CoNiGe4 (space group P4/mmm), spin-orbit: if heavy | r2SCAN | α²F-weighted log-average phonon energy from r2SCAN, including any correction for SOC: 16.8 meV | product λ⟨ω²⟩ of EPC constant and mean square phonon frequency in r2SCAN, with any SOC correction: 129 meV²
GaMoNb2 (space group No. 131), spin-orbit: if heavy | r2SCAN | α²F-weighted log-average phonon energy from r2SCAN, including any correction for SOC: 14.6 meV | defect-free London length λL calculated with r2SCAN, including the spin-orbit correction if any: 78 nm | coherence length ξ of the defect-free superconductor from r2SCAN, with any correction for spin-orbit interaction: 16 nm | relative spread of the superconducting gap over the Fermi surface (r2SCAN, with any SOC correction): 55 % | product λ⟨ω²⟩ of EPC constant and mean square phonon frequency in r2SCAN, with any SOC correction: 331 meV² | defect-free depairing current density jdp: 102 MA/cm²
Y2AgSi3 (space group P-6m2), spin-orbit: if heavy | r2SCAN | α²F-weighted log-average phonon energy from r2SCAN, including any correction for SOC: 20.0 meV | defect-free London length λL calculated with r2SCAN, including the spin-orbit correction if any: 51 nm | coherence length ξ of the defect-free superconductor from r2SCAN, with any correction for spin-orbit interaction: 275 nm | relative spread of the superconducting gap over the Fermi surface (r2SCAN, with any SOC correction): 61 % | product λ⟨ω²⟩ of EPC constant and mean square phonon frequency in r2SCAN, with any SOC correction: 361 meV²
AlTc16Zr4Sc3 (space group No. 156), spin-orbit: if heavy | r2SCAN | α²F-weighted log-average phonon energy from r2SCAN, including any correction for SOC: 15.4 meV | defect-free London length λL calculated with r2SCAN, including the spin-orbit correction if any: 89 nm | coherence length ξ of the defect-free superconductor from r2SCAN, with any correction for spin-orbit interaction: 10 nm | relative spread of the superconducting gap over the Fermi surface (r2SCAN, with any SOC correction): 24 % | product λ⟨ω²⟩ of EPC constant and mean square phonon frequency in r2SCAN, with any SOC correction: 380 meV²
Ti2Nb3Cu2 (space group I4/mmm), spin-orbit: if heavy | r2SCAN | α²F-weighted log-average phonon energy from r2SCAN, including any correction for SOC: 15.0 meV | defect-free London length λL calculated with r2SCAN, including the spin-orbit correction if any: 55 nm | coherence length ξ of the defect-free superconductor from r2SCAN, with any correction for spin-orbit interaction: 29 nm | relative spread of the superconducting gap over the Fermi surface (r2SCAN, with any SOC correction): 59 % | product λ⟨ω²⟩ of EPC constant and mean square phonon frequency in r2SCAN, with any SOC correction: 317 meV²
PSe2 (space group P-3m1), spin-orbit: if heavy | r2SCAN | α²F-weighted log-average phonon energy from r2SCAN, including any correction for SOC: 12.7 meV | defect-free London length λL calculated with r2SCAN, including the spin-orbit correction if any: 58 nm | coherence length ξ of the defect-free superconductor from r2SCAN, with any correction for spin-orbit interaction: 209 nm | relative spread of the superconducting gap over the Fermi surface (r2SCAN, with any SOC correction): 69 % | product λ⟨ω²⟩ of EPC constant and mean square phonon frequency in r2SCAN, with any SOC correction: 179 meV²
Ru2BaGe2 (space group No. 139), spin-orbit: if heavy | r2SCAN | α²F-weighted log-average phonon energy from r2SCAN, including any correction for SOC: 13.4 meV | product λ⟨ω²⟩ of EPC constant and mean square phonon frequency in r2SCAN, with any SOC correction: 71 meV²
In2MoZr2Ca (space group No. 123), spin-orbit: if heavy | r2SCAN | α²F-weighted log-average phonon energy from r2SCAN, including any correction for SOC: 11.7 meV | defect-free London length λL calculated with r2SCAN, including the spin-orbit correction if any: 70 nm | coherence length ξ of the defect-free superconductor from r2SCAN, with any correction for spin-orbit interaction: 298 nm | relative spread of the superconducting gap over the Fermi surface (r2SCAN, with any SOC correction): 95 % | product λ⟨ω²⟩ of EPC constant and mean square phonon frequency in r2SCAN, with any SOC correction: 117 meV² | thermodynamic critical magnetic field at 0 K: 13 mT
NbTi2O (space group No. 4), spin-orbit: if heavy | r2SCAN | α²F-weighted log-average phonon energy from r2SCAN, including any correction for SOC: 22.2 meV | defect-free London length λL calculated with r2SCAN, including the spin-orbit correction if any: 129 nm | coherence length ξ of the defect-free superconductor from r2SCAN, with any correction for spin-orbit interaction: 326 nm | product λ⟨ω²⟩ of EPC constant and mean square phonon frequency in r2SCAN, with any SOC correction: 307 meV²
MgNd2O3 (space group No. 71), spin-orbit: if heavy | r2SCAN | α²F-weighted log-average phonon energy from r2SCAN, including any correction for SOC: 25.4 meV | product λ⟨ω²⟩ of EPC constant and mean square phonon frequency in r2SCAN, with any SOC correction: 304 meV²
ScAsS (space group P3m1), spin-orbit: if heavy | r2SCAN | α²F-weighted log-average phonon energy from r2SCAN, including any correction for SOC: 23.8 meV | defect-free London length λL calculated with r2SCAN, including the spin-orbit correction if any: 106 nm | coherence length ξ of the defect-free superconductor from r2SCAN, with any correction for spin-orbit interaction: 364 nm | relative spread of the superconducting gap over the Fermi surface (r2SCAN, with any SOC correction): 68 % | product λ⟨ω²⟩ of EPC constant and mean square phonon frequency in r2SCAN, with any SOC correction: 319 meV²
Sc2NbC2Se (space group P-3m1), spin-orbit: if heavy | r2SCAN | α²F-weighted log-average phonon energy from r2SCAN, including any correction for SOC: 25.1 meV | London penetration depth λL in the clean limit: 59 nm | coherence length ξ of the defect-free superconductor from r2SCAN, with any correction for spin-orbit interaction: 469 nm | relative spread of the superconducting gap over the Fermi surface (r2SCAN, with any SOC correction): 26 % | product λ⟨ω²⟩ of EPC constant and mean square phonon frequency in r2SCAN, with any SOC correction: 682 meV²